First-principles data

amorphous SiO2 surface bearing 4.1 OH groups per nm², reaction C8H11O2Si* + H2O → C8H12O3Si + H* at a full inhibitor layer of trimethoxy(phenyl)silane (bound by SiPh(OMe)3 + H* → SiC8H11O2* + CH4O; 2.1 per nm²), supercell area 1.45 nm², p_gas = 10 Pa by transition-state theory on r2SCAN+rVV10 (remark: this method missed its lab check on layers' densities and losses; one patch of a glass that a learned potential made; the slab has a lower form) -> Arrhenius activation energy for desorption of the gaseous product at 250 °C 0.88 eV, log10(A_des / s⁻¹) for the gaseous product at 250 °C 19.0, log10 of the rate coefficient for desorption of the gaseous product in s⁻¹ at 250 °C 10.5
chlorinated (-111) face of monoclinic-phase HfO2 with 2.3 singly coordinated and 6.9 bridging Cl ligands per nm², reaction Mo(PhEt)2 → Mo(PhEt)* + PhEt (Mo(PhEt)2 = bis(ethylbenzene)molybdenum), supercell area 1.31 nm², p_gas = 10 Pa by transition-state theory on HSE06-D3(BJ)//r2SCAN+rVV10 (remark: r2SCAN+rVV10 missed its lab check on sticking probabilities; a lower path may exist; a spin crossing wasn't calculated; an electron probably moves on adsorption; includes the strain of a crowded layer; its electronic state is in doubt; the saddle may be that of another motion) -> k_B T² d ln k/dT for the reaction from the adsorbed state at 250 °C 1.55 eV, common logarithm of the forward reaction rate coefficient (per second, from the adsorbed state) at 250 °C -1.5
bare W(110) surface, H2O adsorbed on a full inhibitor layer of 1,3-dimethylimidazol-2-ylidene (bound by IMe → C5H7N2* + ½ H2; 3.4 per nm²), surface cell area 1.48 nm² by r2SCAN+rVV10 (remark: this method missed its lab check on layers' densities and losses) -> ΔE_ads for the molecularly adsorbed state (negative = stable) -0.41 eV
bare a-Al2O3, reaction Ru(tmm)(CO)3 → Ru(tmm)(CO)2* + CO (Ru(tmm)(CO)3 = tricarbonyl(trimethylenemethane)ruthenium) at a full inhibitor layer of (dimethylamino)trimethylsilane (bound by SiMe3(NMe2) → SiC4H12N* + CH3*; 0.9 per nm²), supercell area 1.11 nm², p_gas = 10 Pa by transition-state theory on ωB97M-V//r2SCAN+rVV10 (remark: not checked against measurements; an unconfirmed saddle; one patch of a glass that a learned potential made; with estimated vibrations) -> k_B T² d ln k/dT for the reaction from the adsorbed state at 250 °C 1.41 eV, common logarithm of the forward reaction rate coefficient (per second, from the adsorbed state) at 250 °C -0.7, lg(k_rev/s⁻¹), T = 250 °C 9.4, log10 of the reaction probability per impingement at T = 250 °C -10.1